Simulation summary

Mn₂Co₂N [P4/mmm], (110) plane strained biaxially by -2% by GGA-PBEsol => strain perpendicular to the (110) plane 1.763 %
Sr₂HfRuO₆ [P4/mmm], (110) plane strained biaxially by +1.5% by GGA-PBE => strain perpendicular to the (110) plane -0.666 %